First-principles data

According to PBEsol on HSE06 geometries, a Cu-on-Ge substitution ($\mathrm{Cu_{Ge}}$) in tetragonal GeO$_2$ (charge 0, spin 3/2, about Cs symmetry, nucleus: O with 2 Ge at 1.84 to 1.86 Å and 1 Cu at 1.93 Å, 1.93 Å from the atom with the most spin) (remark: not a gapped ground state in this method) has an isotropic ¹⁷O hyperfine coupling a of -20.5 MHz, an axial ¹⁷O hyperfine coupling b (A∥ = a + 2b) of -7.72 MHz, a quadrupole coupling eQVzz/h of ¹⁷O of 7.65 MHz and a net spin on the atom (in its Voronoi cell) of 0.174 electrons.
At the HSE06-D3//r²SCAN+rVV10 level, MgCp2 adsorbed on α-cristobalite SiO2(101) with 4.9 F per nm² (not dissociated, surface concentration 0.61E14 cm-2) (remark: not checked against measurements) shows an adsorption energy (negative if bound) of -0.47 eV.
According to ωB97M-V/SMD//B3LYP-D4, the HF$_2$⁻-driven Si-O bond-breaking step of Si(CH$_3$)$_2$-O within the low-k organosilicate model ring Si(CH$_3$)$_2$O(SiH$_2$O), in water (plus 3 explicit H2O, etchant conc. 1 M, proceeding associatively) (remark: this method missed its lab check) has a Gibbs energy barrier at 25 °C (largest rise from the reactants or any minimum reached first) of 32.5 kJ/mol, a log10 of the Eyring rate per bond in s⁻¹ (25 °C, 1 mol/L of etchant) of 7.1 and a log10 of the second-order Eyring rate constant per bond in L mol⁻¹ s⁻¹ (25 °C, dilute limit) of 7.1.
At the r²SCAN+rVV10//rev-vdW-DF2 level, CF$_2$(a) → CF(a) + F(a) on the Mo(110) facet (remark: not checked against measurements) shows a reaction energy (each species adsorbed separately) of -2.53 eV.
According to TASK, an O vacancy with 2 N in place of 2 O beside it near the interface of Al2O3 on cation-terminated In0.5Ga0.5As(001) (depth 0.1 Å in In$_{0.5}$Ga$_{0.5}$As from interface 1, upper cation-terminated In$_{0.5}$Ga$_{0.5}$As(001)/Al$_2$O$_3$ interface) (remark: one site in one model; the same calculation in HSE06 missed its lab check) has a transition level above valence band of In0.5Ga0.5As (0/-1) of 0.37 eV.
According to r²SCAN+rVV10, atomic cobalt at the coherent boundary between (111)-oriented Cu and two-layer h-BN (most favorable segregation site, 1 solute per 0.66 nm², supercell with 1:1 surface cells, rotation angle 0°, in-plane strains in BN of 0.7% and 0.7%) (remark: an idealized interface, with no sites tried inside the BN) has a shortest Co-Cu distance from the solute of 2.49 Å, a Bader charge of the Co solute of 0.21 e, a Hirshfeld magnetic moment of the Co solute of 1.83 μB and a Voronoi volume of the Co solute of 11.2 Å³.
At the G0W0@ωB97X-D3(BJ)//ωB97X-D3(BJ) level, gaseous TiCl3(O2CH) (name: trichloro(formato)titanium) (remark: not checked against measurements) shows a binding energy of occupied level 1 (counted from the highest, with levels of like energy grouped) of 11.5 eV, a binding energy of occupied level 2 (counted from the highest, with levels of like energy grouped) of 11.7 eV, a binding energy of occupied level 3 (counted from the highest, with levels of like energy grouped) of 12.2 eV, a binding energy of occupied level 4 (counted from the highest, with levels of like energy grouped) of 12.4 eV, a binding energy of occupied level 5 (counted from the highest, with levels of like energy grouped) of 12.7 eV and a binding energy of occupied level 6 (counted from the highest, with levels of like energy grouped) of 12.9 eV.
At the PBEsol on HSE06 geometries level, the Ti-Ga pair ($\mathrm{Ti_{Mg}}$–$\mathrm{Ga_{Mg}}$) in rocksalt MgO (charge 0, spin 1/2, about C2v symmetry, nucleus: Ti with 6 O at 2.05 to 2.34 Å, part of the defect and with the most spin) (remark: transition-metal guests' couplings missed their lab check; this charge is never the stable one; much of the isotropic part may be the PAW potential's error; the orbital term is left out, and may be large) shows an isotropic ⁴⁷Ti hyperfine coupling a of 27.8 MHz.
According to HSE06-D3(BJ)//r²SCAN+rVV10, the reaction O-H* + Al(acac)3 → O-Al(acac)2* + Hacac (first ligand exchange) on hydroxylated α-Al2O3(0001), with 15.3 bridging OH per nm² (1.37 nm² cell) (remark: r2SCAN+rVV10 missed its lab check on barriers; a higher saddle may lie on the way; crowded by its periodic images; other bonds change too) has an activation barrier (from the adsorbed state) of 1.06 eV, a transition-state energy (relative to the separated reactants) of -0.55 eV and a reverse barrier (from the adsorbed products) of 0.08 eV.
According to rev-vdW-DF2, the reaction Al(iPr-amd)Cl2* → AlCl2* + iPr-amd* on Al/Cu-terminated η2-CuAl(001) (axes b < c < a) (iPr-amd: N,N'-diisopropylacetamidinate) (remark: this method missed its lab check) has an activation barrier from the adsorbed reactant of 0.23 eV and an energy of the transition state relative to the gas-phase reactant of -1.46 eV.
According to r²SCAN+rVV10, the reaction Y-O + NH3 → Y-NH2 + H-O of one molecule with one Y-O bond in amorphous Y2Si2O7 (at one 2.3 Å bond picked as typical, with the attacked Y bonded to 7 O, and the leaving O to 4 Y at angles of 98°, 105° and 125° to the bond, in the product) (remark: a learned potential made the glass; other bonds change too; the attacked bond doesn't fully break) has a distance from the attacked Y to the leaving O of 2.51 Å, a distance from the attacked Y to the molecule's N of 2.35 Å, a distance from the molecule's N to the transferred H of 4.98 Å and a distance from the leaving O to the transferred H of 1.00 Å.
At the DD-PBE0 on HSE06 geometries level, the S-O pair ($\mathrm{S_{P}}$–$\mathrm{O_{P}}$) in zincblende InP (F$\bar{4}$3m) (+1 charge state, S = 1/2, symmetry close to Cs) (remark: this charge is never the stable one) shows a net spin on all the In atoms of 0.46 electrons, a net spin on all the O atoms of 0.10 electrons, a net spin on all the P atoms of 0.41 electrons and a net spin on all the S atoms of 0.03 electrons.
At the HSE06 on r²SCAN geometries level, a Zn atom (bonded to 4 O; 3.69 Å from the defect) at interstitial H (charge -1; as H on metal; nearest metals Ga at 1.6 Å, Ga at 2.1 Å, In at 3.1 Å, Ga at 3.3 Å and Ga at 3.4 Å) in amorphous indium gallium zinc oxide with an atomic ratio of In:Ga:Zn = 1:4:1 (remark: such values missed their lab check; a learned potential made the glass; usually not the lowest form at this charge; includes a lasting rearrangement of the glass) shows a quadrupole coupling C_Q of ⁶⁷Zn of -11.7 MHz.
According to r²SCAN with semicore states, an O atom (bonded to 3 Ga at 1.92 to 2.09 Å) in amorphous In-Ga-O with In:Ga = 1:2 (pristine, quenched model 5) (remark: such values missed their lab check; a learned potential made the glass) has a quadrupole coupling C_Q of ¹⁷O of -3.39 MHz.
At the r²SCAN+rVV10//rev-vdW-DF2 level, atomic H adsorbed on Al/Ni-terminated NiAl(110) precovered with 1.2 iPr-amd per nm² (1.64 nm² cell, iPr-amd: N,N'-diisopropylacetamidinate) (remark: the same calculation in rev-vdW-DF2 missed its lab check on clean surfaces; the clean surface's cell may differ in width) shows a change in adsorption energy from the clean surface (positive if weaker) of -0.07 eV.
At the LAK on r²SCAN geometries level, a Ga atom (bonded to 4 O; 2.10 Å from the defect) at an O vacancy (charge +2; the missing O was bonded to 1 Ga and 3 Zn; nearest metals Ga at 2.1 Å, Zn at 2.3 Å, Zn at 2.4 Å, Zn at 2.5 Å and Zn at 3.2 Å) in amorphous Ga-Zn-O with Ga:Zn = 1:2 (remark: such values missed their lab check; a learned potential made the glass) shows a quadrupole coupling C_Q of ⁷¹Ga of 29.4 MHz.
According to HSE06, the Y-Ta pair ($\mathrm{Y_{Zr}}$–$\mathrm{Ta_{Zr}}$) in baddeleyite (ZrO$_2$) (charge -1, spin 1/2, about C1 symmetry, nucleus: Zr with 7 O at 2.05 to 2.28 Å, 3.43 Å from the atom with the most spin) (remark: hardly checked against measurements for such a metal; the isotropic part is numerically unsure by about 3 MHz; the isotropic part lacks core polarization) has a principal ⁹¹Zr hyperfine value (smallest in size) of -10.9 MHz, a principal ⁹¹Zr hyperfine value (middle in size) of -12.3 MHz and a principal ⁹¹Zr hyperfine value (largest in size) of -12.9 MHz.
According to PBEsol, antisite disorder in CaSi (Cmcm) (long-range order parameter S = 0.75, with 1 fully ordered and 0 fully disordered) (remark: the lattice partly rebuilt itself on relaxing; a cell changed shape, which a film might not allow) has a density of 2.35 g/cm³ and a volume change from the perfect crystal with as many sites (uncertain by 0.5 points or more) of 4.6 %.
At the PBEsol on rescaled r²SCAN geometries level, a free-standing 1.81 nm thick (112) film of NbAs (I41md) (16 atomic layers, unlike faces with the top one Nb-terminated, 300 K, current along [1-10]) (remark: not checked against measurements; functionals differ widely on its moments) shows a ballistic conductance per width (Fermi level shifted by -0.2 eV) of 2.88 G₀/nm, a ballistic conductance per width (Fermi level shifted by -0.1 eV) of 3.80 G₀/nm, a ballistic conductance per width (Fermi level shifted by +0.1 eV) of 3.11 G₀/nm and a ballistic conductance per width (Fermi level shifted by +0.2 eV) of 3.64 G₀/nm.
At the rev-vdW-DF2 level, H* on Si-terminated NiSi$_2$(111) pre-covered with 7.8 H nm⁻² (lateral cell area: 1.15 nm²) shows a shortest bond from adsorbate H to surface Ni of 1.53 Å and a shortest bond from adsorbate H to surface Si of 1.89 Å.
According to rev-vdW-DF2, the reaction Rh(Cp)* → Rh(cyclo[CCHCHCHCH])* + H* on Al/Rh-terminated RhAl(110) precovered with 4.9 AlCl per nm² (lateral cell area: 1.01 nm²) has a C-H distance in the transition state (breaking bond) of 1.73 Å, a magnitude of the transition state's imaginary frequency (rigid slab) of 599 cm-1, a net Bader charge on the adsorbate in the transition state of -1.83 e and a zero-point correction to the forward barrier of -0.17 eV.
According to r²SCAN, Cu3Sn (Pmmn) (D0a structure, axes b < c < a, in shear on (010) along [001], other stresses relaxed) has a lowest phonon frequency (over a small supercell's wavevectors without the translations, negative if imaginary, at 10.5% shear strain) of 1.95 THz.
At the r²SCAN on r²SCAN+rVV10 geometries level, a Ga atom (in C4H12GaN2; bonded to 2 N, and to 2 O of the surface) of the adsorbed product of the step O-H* + Ga(NMe2)3 → O-Ga(NMe2)2* + HNMe2 on hydroxylated wurtzite ZnO(0001) (5.6 bridging OH/nm²) (at a coverage of 0.92/nm²) (remark: the slab has an unscreened polarization field; the product may have lower forms) shows a Bader charge of Ga (ground state) of 1.76 e, a Bader charge of Ga (with the core hole, counting its charge) of 2.11 e and an adsorbate's gain of Bader electrons with the core hole (which overstates the charge transfer) of 0.33.
At the HSE06-D3(BJ)//r²SCAN+rVV10 level, the reaction Hf* + 4 F* + 4 HCl(g) → Hf vacancy + HfCl4(g) + 4 HF(g) at a top Hf atom (originally bonded to 6 F) on ($\bar{1}$11) HfF$_4$ surface (A = 1.78 nm² per surface cell) (remark: r2SCAN+rVV10 missed its lab check on which materials etch) shows an overall reaction energy per atom removed of 3.29 eV.
According to HSE06, C on Si's site next to interstitial F in 4H-SiC (P63mc) (on the hexagonal site of Si, net spin 0 μB at charge +1 and 1 μB at charge 0) (remark: one charge is never the lowest (negative U); such values missed their lab check) has a relaxation energy (charge +1, from the geometry of charge 0) of 0.58 eV, a Huang Rhys factor (charge +1, from the geometry of charge 0) of 11, an effective phonon energy (charge +1, along the +1/0 configuration coordinate) of 50 meV, a relaxation energy (charge 0, from the geometry of charge +1) of 0.65 eV, a Huang Rhys factor (charge 0, from the geometry of charge +1) of 9.7 and an effective phonon energy (charge 0, along the +1/0 configuration coordinate) of 63 meV.
According to HSE06, B on Ga's site next to Ga on As's site in zinc-blende GaAs (F-43m) (charge -1, spin 1/2, about Cs symmetry, nucleus: Ga with 1 Ga at 2.43 Å and 3 As at 2.48 to 2.50 Å, 2.43 Å from the atom with the most spin) has a net spin on the atom (in its Voronoi cell) of 0.004 electrons, a net s spin on the atom (in its PAW sphere) of -0.004 electrons, a net p spin on the atom (in its PAW sphere) of -0.004 electrons and a net d spin on the atom (in its PAW sphere) of 0.005 electrons.
At the r²SCAN on HSE06 geometries level, Os on Hf's site in monoclinic HfO2 (P21/c) (charge -3, spin 1/2, about C1 symmetry) (remark: this charge is never the stable one) shows a net spin on all the Hf atoms of -0.04 electrons, a net spin on all the O atoms of 0.17 electrons and a net spin on all the Os atoms of 0.87 electrons.
At the LAK with a full core hole on r²SCAN geometries level, an O atom (of a hydroxyl; neighbours Ga at 1.89 Å (which has 4 O), Zn at 2.02 Å (4 O), Zn at 2.20 Å (5 O); H at 1.007 Å; 1.01 Å from the defect) at interstitial H (charge +1; as a hydroxyl; nearest metals Ga at 2.4 Å, Zn at 2.5 Å, Zn at 2.5 Å, Ga at 2.6 Å and Ga at 2.8 Å) in amorphous Ga-Zn oxide (Ga:Zn = 5:1) (1 eV broadening, energy scale calibrated to ZnO's measured peak) (remark: not checked against measurements; a learned potential made the glass) shows a peak cross-section of the O K-edge absorption (1st of 3 peaks) of 0.95 Mb, a peak cross-section of the O K-edge absorption (2nd of 3 peaks) of 1.33 Mb and a peak cross-section of the O K-edge absorption (3rd of 3 peaks) of 1.40 Mb.
At the r²SCAN+rVV10 level, antipolar orthorhombic Pbca HfO$_2$ with a lutetium cation fraction of 6.25% and a compensating oxygen-vacancy concentration of 1.56% of O sites (in-plane lattice fixed to the polar phase's (001) plane at -2% biaxial strain, most stable orientation of this phase, one Hf$_{30}$Lu$_2$O$_{63}$ special quasirandom structure) (remark: not checked against measurements) shows a shortest edge of the pseudocubic cell of 4.929 Å, a middle edge of the pseudocubic cell of 5.134 Å and a longest edge of the pseudocubic cell of 5.238 Å.
At the r²SCAN level, an In atom (bonded to 5 O; to 6 O without the defect; 2.57 Å from the defect) at an O vacancy with one H 2.5 Å away (charge -1; as H on metal; the missing O was bonded to 4 In; the metals nearest to the vacant site are In at 1.6 Å, In at 1.9 Å, In at 2.4 Å, In at 2.6 Å and Zn at 3.6 Å) in amorphous In-Zn-O with In:Zn = 2:1 (remark: such values missed their lab check, which had only other elements; a learned potential made the glass; it may ionize in a larger cell; metals trap two of the electrons, and in HSE06 such forms are almost never as stable as charge +1) shows a quadrupole coupling C_Q of ¹¹⁵In of 287 MHz and a field-gradient asymmetry η of 0.55.
According to r²SCAN, cleavage on the (101) plane of IrO$_2$ (P4$_2$/mnm) (rutile-type, interlayer spacing 0.99 Å at the cleavage plane, O as the top layer of each surface) (remark: not checked against measurements) has a relaxed work of separation (both faces together, in the 1×1 cell) of 4.00 J/m², a rigid work of separation (both faces together, unrelaxed) of 4.65 J/m², a peak traction (in rigid separation) of 46.8 GPa, an opening at the peak traction of 0.38 Å and a rigid work of separation per broken bond of 1.79 eV.
At the rev-vdW-DF2 level, 4L GaS (AbbA/BccB/AbbA/BaaB) (atomic planes listed from the bottom, A/B/C for anions and a/b/c for cations) (remark: not checked against measurements) shows a lattice constant (fixed at the lone layer's) of 3.600 Å, an electrostatic potential step (vacuum above minus below) of 1.0 mV and an out-of-plane 2D polarization (positive upward) of 0.009 pC/m.